[r2SCAN-L] Zr₆CuSn [Pm3̄, #200]: computed bandgap energy = 0.00 eV
[MS0] Bi₂FeAlO₆ [P4/mmm, #123] (remark: doubtful): formation energy per atom = -1.65 eV per atom
[MACE-MPA-0 (machine-learned potential)] CoPt12Ni3 [P4/mmm]: bulk modulus K = 243 GPa
[DFT (r2SCAN)] wolframite-type InVO4 [P2/c], -1% biaxial strain in the (100) plane: average electron effective mass = 2.88 m_e
[MS-B86bl] LaAgIn₅ [P4/mmm, #123], biaxially strained by -2.25% in the (001) plane: computed bandgap energy = 0.00 eV
[DFT (r2SCAN)] Cd4GeSiO8 [P2/m], on the lattice of Cd4SnSiO8 (remark: doubtful): hole effective mass (harmonic mean over directions) = 4.944 m_e
[hybrid DFT (HSE06)] ordered Cd₀.₅Zn₀.₅Te [Fdd2, #43]: computed bandgap energy = 1.79 eV
[EAM (force field)] NiPtPd4Au2 [I4/mmm]: C44 = 66.02 GPa, Hill-averaged Poisson ratio = 0.377, polycrystalline longitudinal elastic wave velocity v_l = 4.050 km s⁻¹, transverse wave speed c_T in a polycrystalline solid = 1.801 km s⁻¹, Debye temperature from elastic wave velocities = 246.1 K
[r2SCAN+D3(BJ)] MoNbS₄ [Pmmn, #59]: D(E) averaged from about 0.4 eV below to about 0.4 eV above E_F = 0.482 states/eV per atom
[DFT-PBEsol] Co₂PdCu₂ [C2/m, #12], FM configuration: a = 8.371 Å, b-axis length = 2.568 Å, unit-cell parameter c = 6.264 Å, density = 9.975 g/cc, mean distance to the closest neighbouring atom = 2.467 Å
[DFT (r2SCAN)] Ru₃Pd₃Al₅Sn [Cmm2, #35], biaxially strained by -0.5% in the (001) plane: D(E) averaged from about 0.4 eV below to about 0.4 eV above E_F = 0.233 states/eV per atom, E_strain = 0.764 meV/atom, mean biaxial stress (tension positive) = -1.695 GPa
[DFT (LDA)] Pd₂FeCo [Imm2, #44], in the Mn₂FeCo lattice: D(E) averaged from about 0.2 eV below to about 0.2 eV above E_F = 1.222 states/eV per atom, average Fermi velocity = 2.245 10⁵ m/s, spin polarization near E_F = -25.76 %, maximum site-projected spin moment = 2.215 μ_B, magnetocrystalline anisotropy per atom (positive favours an easy axis over an easy plane) = -0.125 meV/atom, magnetocrystalline anisotropy constant K (K > 0 for an easy axis) = -1.943 MJ/m³
[PBEsol+SOC] cubic NaTaO3 [Pm-3m] (remark: doubtful): hole effective mass (harmonic mean over directions) = 1.607 m_e
[PBEsol+SOC] Sc₂CuO₄ [I4/mmm, #139]: D(E) averaged from about 0.2 eV below to about 0.2 eV above E_F = 0.088 states/eV per atom
[HISS] C₁₀H₆Ga₂F₄N₄ [C2/m, #12]: computed smallest direct gap = 5.334 eV
[DFT (r2SCAN)] Y₆IrSe₁₂ [R3̄, #148]: D(E) averaged from about 0.4 eV below to about 0.4 eV above E_F = 0.793 states/eV per atom
[DFT (r2SCAN)] Fe₂Ni₃Cu [P4/mmm, #123], biaxially strained by +0.75% in the (110) plane: D(E) averaged from about 0.2 eV below to about 0.2 eV above E_F = 0.618 states/eV per atom, spin polarization near E_F = -56.84 %, maximum site-projected spin moment = 2.874 μ_B
[DFT (r2SCAN)] FeCdIn5 [Ama2]: magnetic moment = 0.37 μ_B/atom
[CHGNet 0.3.0 (machine-learned potential)] L21 Ni₂CuSn, biaxially strained by -1% in the (111) plane: E_strain = 1.353 meV/atom, mean biaxial stress (tension positive) = -1.539 GPa
[r2SCAN+D3(BJ)] SeO₂ (selenium dioxide) [Pmc2₁, #26], biaxially strained by +1.5% in the (100) plane: median of the optical transition energies = 7.232 eV, E_strain = 0.525 meV/atom, mean biaxial stress (tension positive) = 0.814 GPa
[HSE06+D3(BJ)] C₆F₆ [P2₁/c, #14]: average electron effective mass = 0.66 m_e
[PBEsol+D3(BJ)] Li₂MgCdSb₂ [P4̄m2, #115], in the Li₂MgCdBi₂ lattice: computed bandgap energy = 0.83 eV
[DFT (r2SCAN)] Rb₂LaBiSe₄ [P2/m, #10], at 1 GPa (remark: doubtful): average electron effective mass = 0.35 m_e
[PET-MAD-S 1.6 (machine-learned potential)] LiCa₂AgCl₆ [R3, #146]: C44 = 13.64 GPa, Hill-averaged Poisson ratio = 0.343, polycrystalline longitudinal elastic wave velocity v_l = 4.177 km s⁻¹, transverse wave speed c_T in a polycrystalline solid = 2.041 km s⁻¹, Debye temperature from elastic wave velocities = 234.8 K